[r²SCAN] tetragonal Zr2TcIn (No. 123): phonon-limited resistivity at 300 K along the best direction = 30.82 μΩ cm
[r²SCAN] Cu6ZnGe (P-6m2): phonon-limited resistivity at 300 K along the best direction = 5.35 μΩ cm
[r²SCAN] monoclinic Sc3ZrO (No. 12), spin-orbit: if heavy: phonon-limited resistivity at 300 K along the best direction = 102.31 μΩ cm, ratio of the highest to the lowest resistivity by direction = 2.08, phonon-limited resistivity at 77 K by Ziman's formula in r2SCAN, with any correction for spin-orbit coupling = 21.77 μΩ cm, rise of the phonon-limited resistivity with temperature at 300 K in r2SCAN, with any correction for spin-orbit coupling = 0.369 % per K, Drude lifetime of the electrons at 300 K in r2SCAN, with any correction for spin-orbit coupling = 7.5 fs, plasma energy in r2SCAN, with any correction for spin-orbit coupling = 2.10 eV
[r²SCAN] monoclinic Li2Cu5Zn5 (No. 12): phonon-limited resistivity at 300 K along the best direction = 5.09 μΩ cm
[GGA-PBEsol] orthorhombic rhodium monoarsenide (No. 62): phonon-limited resistivity at 300 K along the best direction = 40.64 μΩ cm, ratio of the highest to the lowest resistivity by direction = 2.26, phonon-limited resistivity at 77 K by Ziman's formula = 8.72 μΩ cm, rise of the phonon-limited resistivity with temperature at 300 K = 0.359 % per K, Drude lifetime of the electrons at 300 K = 9.5 fs, plasma energy in PBEsol = 3.11 eV
[r²SCAN] monoclinic Zr2Ta2C3 (No. 12): phonon-limited resistivity at 300 K along the best direction = 13.35 μΩ cm
[r²SCAN] orthorhombic TiRh2 (No. 62): phonon-limited resistivity at 300 K along the best direction = 62.26 μΩ cm
[r²SCAN] hexagonal TiNbGa (No. 194): phonon-limited resistivity at 300 K along the best direction = 18.00 μΩ cm
[r²SCAN] La3Pd4 (R-3): phonon-limited resistivity at 300 K along the best direction = 55.19 μΩ cm
[r²SCAN] monoclinic Y6P5 (No. 12): phonon-limited resistivity at 300 K along the best direction = 21.12 μΩ cm
[GGA-PBEsol] FeNi7 (P4/mmm): phonon-limited resistivity at 300 K along the best direction = 2.02 μΩ cm, mean spin polarisation of a current that phonons alone scatter = 90 %, size of the mean spin polarisation of a current that phonons alone scatter = 90 %, largest spin polarisation along any direction of a current that phonons alone scatter = 92 %
[r²SCAN] orthorhombic Zr3GaC (No. 63): phonon-limited resistivity at 300 K along the best direction = 21.53 μΩ cm
[r²SCAN] orthorhombic CaPdIn4 (No. 63): phonon-limited resistivity at 300 K along the best direction = 11.97 μΩ cm
[r²SCAN] trigonal MoAlSi (No. 153): phonon-limited resistivity at 300 K along the best direction = 28.45 μΩ cm
[GGA-PBEsol] rhombohedral Ti5Ge2C3 (No. 166): phonon-limited resistivity at 300 K along the best direction = 11.85 μΩ cm, ratio of the highest to the lowest resistivity by direction = 3.97, phonon-limited resistivity at 77 K by Ziman's formula = 1.91 μΩ cm, rise of the phonon-limited resistivity with temperature at 300 K = 0.412 % per K, Drude lifetime of the electrons at 300 K = 20.5 fs, plasma energy in PBEsol = 3.89 eV
[r²SCAN] Hf3SnC (Cmcm): phonon-limited resistivity at 300 K along the best direction = 16.32 μΩ cm
[GGA-PBEsol] ScZr2Te4 (C2/m): phonon-limited resistivity at 300 K along the best direction = 92.86 μΩ cm, ratio of the highest to the lowest resistivity by direction = 2.77, phonon-limited resistivity at 77 K by Ziman's formula = 26.51 μΩ cm, rise of the phonon-limited resistivity with temperature at 300 K = 0.345 % per K, Drude lifetime of the electrons at 300 K = 6.6 fs, plasma energy in PBEsol = 2.44 eV
[r²SCAN] orthorhombic ZrTi3N4 (No. 65): phonon-limited resistivity at 300 K along the best direction = 20.75 μΩ cm
[r²SCAN] orthorhombic Sr5Zn6 (No. 65): phonon-limited resistivity at 300 K along the best direction = 27.60 μΩ cm
[r²SCAN] tetragonal SrPd4Si2 (No. 136): phonon-limited resistivity at 300 K along the best direction = 18.75 μΩ cm
[r²SCAN] orthorhombic La3ZnO (No. 74): phonon-limited resistivity at 300 K along the best direction = 87.25 μΩ cm
[GGA-PBEsol] tetragonal In2AsS (No. 123): phonon-limited resistivity at 300 K along the best direction = 13.02 μΩ cm, ratio of the highest to the lowest resistivity by direction = 1.19, phonon-limited resistivity at 77 K by Ziman's formula = 2.28 μΩ cm, rise of the phonon-limited resistivity with temperature at 300 K = 0.360 % per K, Drude lifetime of the electrons at 300 K = 9.4 fs, plasma energy in PBEsol = 5.98 eV
[GGA-PBEsol] Y2MgS3 (P-3m1): phonon-limited resistivity at 300 K along the best direction = 27.47 μΩ cm, ratio of the highest to the lowest resistivity by direction = 9.53, phonon-limited resistivity at 77 K by Ziman's formula = 6.05 μΩ cm, rise of the phonon-limited resistivity with temperature at 300 K = 0.365 % per K, Drude lifetime of the electrons at 300 K = 9.9 fs, plasma energy in PBEsol = 3.55 eV
[r²SCAN] monoclinic La7Pt5 (No. 12): phonon-limited resistivity at 300 K along the best direction = 103.40 μΩ cm
[r²SCAN] Hf6N5 (C2/m): phonon-limited resistivity at 300 K along the best direction = 35.48 μΩ cm
[GGA-PBEsol] Ba2PtIn3 (Cm): phonon-limited resistivity at 300 K along the best direction = 47.43 μΩ cm, ratio of the highest to the lowest resistivity by direction = 2.33, phonon-limited resistivity at 77 K by Ziman's formula = 14.27 μΩ cm, rise of the phonon-limited resistivity with temperature at 300 K = 0.340 % per K, Drude lifetime of the electrons at 300 K = 11.5 fs, plasma energy in PBEsol = 2.60 eV
[GGA-PBEsol] L12 Ni3Ge: phonon-limited resistivity at 300 K along the best direction = 36.22 μΩ cm, ratio of the highest to the lowest resistivity by direction = 1.00, phonon-limited resistivity at 77 K by Ziman's formula = 5.25 μΩ cm, rise of the phonon-limited resistivity with temperature at 300 K = 0.366 % per K, Drude lifetime of the electrons at 300 K = 43.6 fs, plasma energy in PBEsol = 1.76 eV
[GGA-PBEsol] trigonal ZrNb2C3 (No. 164): phonon-limited resistivity at 300 K along the best direction = 21.36 μΩ cm, ratio of the highest to the lowest resistivity by direction = 1.03, phonon-limited resistivity at 77 K by Ziman's formula = 1.94 μΩ cm, rise of the phonon-limited resistivity with temperature at 300 K = 0.446 % per K, Drude lifetime of the electrons at 300 K = 7.2 fs, plasma energy in PBEsol = 5.58 eV
[r²SCAN] rhombohedral TiVC2 (No. 166): phonon-limited resistivity at 300 K along the best direction = 25.00 μΩ cm
[GGA-PBEsol] tetragonal BiSc2O2 (No. 139): phonon-limited resistivity at 300 K along the best direction = 23.41 μΩ cm, ratio of the highest to the lowest resistivity by direction = 171.78, phonon-limited resistivity at 77 K by Ziman's formula = 8.49 μΩ cm, rise of the phonon-limited resistivity with temperature at 300 K = 0.338 % per K, Drude lifetime of the electrons at 300 K = 5.6 fs, plasma energy in PBEsol = 4.99 eV
[GGA-PBEsol] tetragonal ErNi4As2 (No. 136): phonon-limited resistivity at 300 K along the best direction = 19.03 μΩ cm, ratio of the highest to the lowest resistivity by direction = 2.53, phonon-limited resistivity at 77 K by Ziman's formula = 4.71 μΩ cm, rise of the phonon-limited resistivity with temperature at 300 K = 0.365 % per K, Drude lifetime of the electrons at 300 K = 18.5 fs, plasma energy in PBEsol = 2.88 eV
[GGA-PBEsol] orthorhombic TiNbB4 (No. 71): phonon-limited resistivity at 300 K along the best direction = 5.10 μΩ cm, ratio of the highest to the lowest resistivity by direction = 1.13, phonon-limited resistivity at 77 K by Ziman's formula = 0.22 μΩ cm, rise of the phonon-limited resistivity with temperature at 300 K = 0.512 % per K, Drude lifetime of the electrons at 300 K = 20.9 fs, plasma energy in PBEsol = 6.61 eV